DFT results

Task: estimate the r2SCAN+rVV10 result for PoSbBr (P3m1).
Answer: mean atomic volume 33.8 Å³/atom

Q: What does DFT-PBEsol give for C5H10N2Se2 (C2/c, monoclinic) (cell parameters taken from C5H10N2S2)?
A: The computed bandgap is 2.54 eV.

Task: estimate the DFT (r2SCAN) result for vanadium aluminum carbide (V5Al2C3) (R-3m, rhombohedral).
Answer: cell parameter a 2.898 angstrom, c-axis length 46.44 angstrom, mass density 5.085 g cm⁻³ and mean distance to the closest neighbouring atom 2.152 angstrom

Q: What does DFT-PBEsol give for the Co-Ga-Sn compound Co4Ga3Sn (P4/mmm, tetragonal) (+1.5% strain along the [100] axis, no transverse cell relaxation)?
A: The computed bandgap is 0.00 eV.

Q: What does HSE06+D3 give for SiSSe (P21/c, monoclinic) (+1% axial strain in the [001] direction)?
A: The mean atomic volume is 26.3 Å³/atom.

Task: estimate the DFT-PBEsol result for ordered In0.625Ga0.375Te (P3m1, trigonal) (remark: doubtful: the gap is so narrow that the bands may be inverted).
Answer: harmonic average of the effective mass of holes over crystal directions 0.115 m₀

Task: estimate the hybrid DFT (HSE06) result for Ti6N6TeS2 (P-31m, trigonal) (remark: without LO-TO splitting).
Answer: top zone-centre optical mode 691 1/cm

Task: estimate the hybrid DFT (HSE06) result for ReSrTeO6 (P312, trigonal) (remark: doubtful: the run may have ended in a false, metastable or unconverged electronic or spin state).
Answer: computed bandgap 0.00 eV

Task: estimate the DFT-PBEsol result for rubidium lithium chromium oxide (RbLi2CrO4) (I-42m, tetragonal) (opposite spins on successive (110) layers).
Answer: mass density 3.440 g cm⁻³ and mean distance to the closest neighbouring atom 1.927 angstrom

Q: What does PET-OMat-S (machine-learned potential) give for the Mn-Ir compound Mn3Ir13 (Amm2, orthorhombic) (remark: not the ground state)?
A: The bulk modulus B0 is 231 GPa.

Task: estimate the revPBE0 result for neon (Im-3m, cubic) (+3% biaxial (001) strain at constant perpendicular cell length).
Answer: computed bandgap 15.65 eV
In experiments on unstrained Ne (fcc, Fm-3m), the band gap is 21.7 eV.

Q: What does DFT-PBEsol give for lead magnesium sulfide (Pb3MgS4) (P4/mmm, tetragonal) ((001) biaxial strain, ε = +1%)?
A: The mean atomic volume is 24.5 Å³/atom.

Q: What does PET-OMat-S (machine-learned potential) give for Sc4SeTe2 (R-3m, rhombohedral) ((11-20) biaxial strain, ε = -1%)?
A: The elastic strain energy is 1.872 meV atom⁻¹ and the mean in-plane stress σ∥ (positive = tensile) is -1.230 GPa.

Q: What does r2SCAN+rVV10 give for Ti2Ir2Co2MgGa (P-4m2)?
A: The density of states N(E) averaged over approximately EF ± 0.2 eV is 0.317 states/eV per atom, the spin polarisation in the vicinity of the Fermi level is 73.31 % and the maximum local spin moment is 1.113 μ_B.

Q: What does r2SCANh give for BiF3 (P63/mmc)?
A: The computed minimum vertical band gap is 6.683 eV and the median photon energy of the optical transitions is 9.117 eV.

Q: What does LDA+U give for ScMnCl5 (C2/c) (spins up-down-up-down) (remark: doubtful: it relaxed to a cell whose proportions differ from the given one's by over 8%)?
A: The magnetization M is 0.00 μB/atom.